When CsSnP in R3m is calculated with MACE-MPA-0 (machine-learned potential), the Hill shear modulus is 16.88 GPa, the VRH Young's modulus is 41.95 GPa, the C11 is 49.76 GPa, the C12 is 14.54 GPa, the C13 is 15.73 GPa and the C33 is 53.31 GPa.